According to r2SCAN, LaAg₂Ga₂ (No. 129) has a DOS at the Fermi level of 0.61 per eV per atom.
According to r2SCAN, In4Ga (P4/nbm) has a Bader volume averaged over In sites of 26.3 Å^3 and a Bader volume averaged over Ga sites of 21.6 Å^3.